Calculated properties

DFT (PBEsol) predicts that a copper-for-rhodium substitution in Zr-Rh-Au compound ZrRhAu in I4mm, tetragonal (substitution level 1/9) has a substitution energy of 0.23 eV.

MS1 gives a silver-for-platinum substitution (6-fold site) in rubidium platinum sulfide RbPt₂S₃ in R3̄m, rhombohedral (substitution level 1/8) (remark: doubtful: it includes the strain energy of another functional's geometry) a substitution energy of 2.34 eV.